gas-phase reaction IrH(PF3)4 → IrH(PF3)3 + PF3 / ωB97M(2)//PBE0-D3(BJ) (remark: not checked against measurements) / reaction enthalpy for bond cleavage at 298 K 174.9 kJ/mol
AlMe2Cl adsorbed on Si(100)-(2×1), with one OH and one H on each dimer, and every OH on the same side of the row, intact molecule, surface coverage 0.85 nm^-2 / ωB97M-V//r²SCAN+rVV10 (remark: not checked against measurements; counts from the monomer, though the vapour can be largely dimers) / adsorption energy E_ads (negative = exothermic) -1.66 eV
reaction of Si(OSiH₃)(OH)₂–OSiH₃ (model compound for SiO₂) with H₃PO₄ and the H₃O⁺ ion that cleaves the Si–O linkage in water, associative mechanism, not the lowest pathway located, 3 additional explicit waters, preformed etchant complex at 1 mol/L / LC-ωPBE-D3(BJ)/SMD//B3LYP-D4 (remark: this method missed its lab check) / Gibbs energy of activation at 25 °C taken as the largest increase from the reactants or any preceding minimum 66.3 kJ/mol
monoclinic Ga₂O₃, nearest-neighbor C_O–Ti_Ga pair, global-minimum configuration found for each charge state / HSE06 (remark: its two charges lie on unlike sites or axes; not checked against measurements) / thermodynamic transition level ε(+1/-1) relative to the valence band maximum at a hydrostatic volumetric strain of -1.5% 3.269 eV / thermodynamic transition level ε(+1/-1) relative to the valence band maximum at a hydrostatic volumetric strain of +1.5% 3.202 eV / CTL (+1/-1) referenced to the valence band edge, -2% in-plane biaxial strain on (001) 3.147 eV / CTL (+1/-1) referenced to the valence band edge, +2% in-plane biaxial strain on (001) 3.210 eV / CTL (+1/-1) referenced to the valence band edge at -1% strain, uniaxial loading along [100] 3.205 eV / CTL (+1/-1) referenced to the valence band edge at +1% strain, uniaxial loading along [100] 3.263 eV
InGaZnO₄ in the amorphous phase, O atom (bonded to 1 In, 2 Ga and 1 Zn; 2.90 Å from the defect) at an O vacancy holding one H (charge +1; as H on metal; the missing O was bonded to 2 Ga and 1 Zn; nearest metals Ga at 1.8 Å, Zn at 1.8 Å, Ga at 2.9 Å, Zn at 3.8 Å and Ga at 3.9 Å) / LAK on r²SCAN geometries (remark: such values missed their lab check; a learned potential made the glass) / oxygen-17 quadrupolar coupling C_Q 3.10 MHz
m-ZrO₂ (110) slab in vacuum (P21/c, 8 cation layers), NH₃ uptake: 1 per 39 Å² per face / r²SCAN+rVV10 (remark: not checked against measurements) / mean QTAIM charge of the cations in cation plane 1 from the surface (top and bottom averaged) 2.60 e / mean QTAIM charge of the cations in cation plane 2 from the surface (top and bottom averaged) 2.66 e / mean QTAIM charge of the cations in cation plane 3 from the surface (top and bottom averaged) 2.67 e / mean QTAIM charge of the cations in cation plane 4 from the surface (top and bottom averaged) 2.67 e
substitutional silicon on the carbon site in the vicinity of the polar-face 4H-SiC/SiO₂ interface, SiO₂/4H-SiC(000-1) (C face) interface 2, site in the 4H-SiC 0.4 Å from the interface, 4 Si neighbours / TASK (remark: one site in one model; shallow levels aren't counted) / trap charge state in equilibrium with EF at Ev of 4H-SiC 1 e / equilibrium charge state at EF = EC in 4H-SiC 0.00 e
dissociation of adsorbed Mo(NH₃)Cl₄ into adsorbed Mo(NH₂)Cl₄ and H on Mo/N-terminated β-Mo₂N(001) / optB88-vdW//rev-vdW-DF2 (remark: the same calculation in rev-vdW-DF2 missed its lab check) / forward activation barrier from the adsorbed reactant 1.32 eV
the transition state of the gas-phase protolysis Rh(Me-amd)(CO)2 + CH3OH → Rh(CH3O)(CO)2 + HMe-amd, singlet path; HMe-amd: N,N'-dimethylacetamidine, Me-amd: N,N'-dimethylacetamidinate / ωB97X-D3(BJ) / length of the Rh-N bond being cleaved 2.06 angstrom / order of the breaking rhodium-nitrogen bond from Mayer analysis 0.61 / length of the H-O bond being cleaved 0.99 angstrom / order of the breaking hydrogen-oxygen bond from Mayer analysis 0.90 / interatomic distance R(Rh-O) of the incipient bond 2.40 angstrom / MBO of the forming Rh–O bond 0.21
clean W(110) surface, reaction Mo(NMe2)4 → C8H23MoN4* + H* (by C-H scission; Mo(NMe2)4 = tetrakis(dimethylamido)molybdenum), cell footprint 1.13 nm² / r²SCAN+rVV10 (remark: not checked against measurements; other bonds change too) / ΔEr for forming the adsorbed products from the non-interacting reactants -6.15 eV
two-atom system of uncharged Cl and Fe in free space, putative electronic ground state / scalar-relativistic r²SCAN / energy of the highest occupied orbital at an internuclear distance of 0.5 Å -4.61 eV / energy of the highest occupied orbital at an internuclear distance of 0.6 Å -5.38 eV / energy of the highest occupied orbital at an internuclear distance of 0.7 Å -5.29 eV / energy of the highest occupied orbital at an internuclear distance of 0.8 Å -4.87 eV / energy of the highest occupied orbital at an internuclear distance of 0.9 Å -4.54 eV / energy of the highest occupied orbital at an internuclear distance of 1 Å -5.10 eV
layered hexagonal GaN co-doped with 4.17 cat% Li and 8.33 cat% Zr, held flat, 0 GPa, Ga₄₂Zr₄Li₂N₄₈ quasirandom supercell, single configuration / HSE06 on r²SCAN+rVV10 geometries (remark: this method missed its lab check) / theoretical band-gap energy (counting any defect levels) 2.48 eV
reaction Ru(tmm)(CO)3(g) + 11/3 O3(g) → Ru(s) + 4 CO2(g) + 3 CO(g) + 3 H2O(g), tmm: trimethylenemethane / r²SCAN+rVV10//rev-vdW-DF2 (remark: this method missed its lab check, putting depositions too far uphill) / reaction energy (electronic) -26.97 eV / reaction free energy at 200 °C with each gas at 1 bar -30.55 eV / reaction free energy at 300 °C with each gas at 1 bar -31.30 eV / reaction free energy at 400 °C with each gas at 1 bar -32.04 eV
amorphous phase of In-Ga-Zn-O with 3:2:1 cation stoichiometry, H atom (neighbours In at 2.02 Å (which has 5 O), In at 2.16 Å (5 O), In at 2.32 Å (4 O); nearest O at 2.53 and 2.81 Å) at an O vacancy holding one H (charge 0; as H on metal; the missing O was bonded to 3 In; nearest metals In at 2.0 Å, In at 2.3 Å, In at 2.5 Å, In at 3.0 Å and In at 3.5 Å) / LAK on r²SCAN geometries (remark: not checked against measurements; a learned potential made the glass; it may ionize in a larger cell; this form is never the stable one in HSE06) / isotropic part of the ¹H hyperfine tensor 92 MHz / A_min(¹H) (hyperfine principal value of smallest magnitude) 87.0 MHz / ¹H hyperfine coupling tensor principal component (intermediate in magnitude) 88.0 MHz / ¹H A-tensor principal value (largest by absolute value) 101 MHz
Si2N2O (Cmc21), vacancy of N next to interstitial H, charge -1, spin 1/2, about C1 symmetry, nucleus: Si with 1 O at 1.63 Å and 3 N at 1.72 to 1.73 Å, 3.13 Å from the atom with the most spin / PBEsol on HSE06 geometries (remark: this charge is never the stable one) / Voronoi atomic spin population ρ 0.016 electrons
the aqueous oxidation of the Si-Si bond of SiH(OSiH3)(SiH3)-SiH3 (a cluster model of silicon's native oxide) by HO2⁻, 3 further explicit waters, etchant at 1 mol/L, multistep oxidation / PBE0-D3(BJ)/SMD//B3LYP-D4 (remark: this method missed its lab check) / Gibbs energy of activation at 25 °C taken as the largest increase from the reactants or any preceding minimum 34.0 kJ/mol / log10(k_Eyring/s⁻¹) per bond at 25 °C with 1 mol/L etchant 6.8
wurtzite GaN (No. 186), nearest-neighbor Va_Ga–Va_N pair, charge +2, spin 1, about Cs symmetry, nucleus: Ga with 4 N at 1.93 to 1.95 Å, 1.93 Å from the atom with the most spin, mean of 2 alike / r²SCAN on HSE06 geometries / ⁶⁹Ga nuclear quadrupole coupling eQV_zz/h 11.4 MHz / Voronoi atomic spin population ρ -0.007 electrons
oxygen vacancy in amorphous In–Ga–Zn–O (In:Ga:Zn = 1:1:2), model 2 (162 atoms/cell), Fermi level at EC, reservoir ½O₂ / HISS (remark: a learned potential made the glass; not checked against measurements) / site-minimum formation energy, charge +2 3.33 eV / site-minimum formation energy, charge 0 2.96 eV
amorphous indium gallium zinc oxide (In:Ga:Zn = 1:2:1 in atomic ratio) with interstitial hydrogen, averaged across samples / HISS + transition-state theory with r²SCAN prefactors (remark: a learned potential made the glass; the activation energy is too high, to judge by measurements) / log10 D (cm²/s) at 100 °C, EF at the CBM, with trapping in charge state -1 -20.7 / log10 D (cm²/s) at 200 °C, EF at the CBM, with trapping in charge state -1 -16.6 / log10 D (cm²/s) at 300 °C, EF at the CBM, with trapping in charge state -1 -13.9 / log10 D (cm²/s) at 400 °C, EF at the CBM, with trapping in charge state -1 -12.1
Co(CO)₂(ads) → Co(CO)(ads) + CO(ads) on mixed-terminated (Co/Si) CoSi(100) / rev-vdW-DF2 (remark: this method missed its lab check; no saddle was found on the path) / activation energy along the proposed path, from the adsorbed reactant 0.38 eV
AlTi (No. 123), phosphorus trapped by the titanium vacancy, 7 Ti and 5 Al around P, with one Al hop giving V_Al + Al_Ti / r2SCAN (remark: run without spin, though r2SCAN would give the crystal moments) / shortest phosphorus-titanium distance 2.68 angstrom / shortest phosphorus-aluminum distance 2.77 angstrom / P–vacancy distance (vacancy on the nearest ideal Al site) 0.15 angstrom
polar orthorhombic (Pca21) HfO₂ with La on 3.12% of the cation sites and Ta on 3.12% of the cation sites, stress-free boundary conditions, one quasirandom Hf₃₀LaTaO₆₄ simulation cell, whole-cell polarization switching that swaps polar and spacer layers / HSE06 on r²SCAN+rVV10 geometries (remark: not checked against measurements; may be too low, as this method's own top may lie elsewhere; another path to the same state is lower) / polarisation switching barrier 36.9 meV per formula unit
AlBrCl₂(a) → AlCl₂(a) + Br(a) on the Al-terminated (110) face of Al₃Ti / harmonic transition-state theory on r²SCAN+rVV10//rev-vdW-DF2 (remark: the same calculation in rev-vdW-DF2 missed its lab check on barriers) / 200 °C forward rate constant, log10(k/s⁻¹) 10.7 / 300 °C forward rate constant, log10(k/s⁻¹) 11.0 / 400 °C forward rate constant, log10(k/s⁻¹) 11.3 / log10 of the site-normalized backward rate constant in s⁻¹ at unit coverages, 300 °C 11.7 / log10 of the reactive uptake coefficient per gas-surface collision at T = 300 °C 0.0
amorphous phase of In-Ga-Zn-O with 3:1:2 cation stoichiometry, O atom (bonded to 2 In, 1 Ga and 1 Zn; 3.15 Å from the defect) at interstitial H (charge +1; as a hydroxyl; nearest metals In at 2.6 Å, In at 2.6 Å, In at 2.7 Å, Ga at 2.8 Å and Ga at 2.9 Å) / LAK on r²SCAN geometries (remark: such values missed their lab check; a learned potential made the glass) / oxygen-17 quadrupolar coupling C_Q 3.71 MHz